LaCrSi2 [No. 63]; GGA-PBEsol (remark: not the ground state; without LO-TO splitting); top zone-centre optical mode 423 cm⁻¹
CdSiBr6 [No. 148]; r²SCAN+D3(BJ)-ATM; static dielectric constant ε0 14.9